Simulation summary

Within r2SCAN+D4, Cd3ZnHgSe3Te2 (Cm) (remark: doubtful: it includes the strain energy of another functional's geometry) is found to have an energy relative to the composition-weighted average of Cd3Zn2Se3Te2 and Cd3Hg2Se3Te2 in their Cm forms of -1.542 meV atom⁻¹.